Simulation summary

| Crystal | Method | Remark | Log10 of the high-pressure rate constant in s⁻¹ (200 °C) | Log10 of the high-pressure rate constant in s⁻¹ (300 °C) | Log10 of the high-pressure rate constant in s⁻¹ (400 °C) |
|---|---|---|---|---|---|
| gas-phase reaction GeCl3(OiPr) → GeHCl3 + Me2CO | transition-state theory on PBE0-D3(BJ) | not checked against measurements | -13.6 | -8.9 | -5.6 |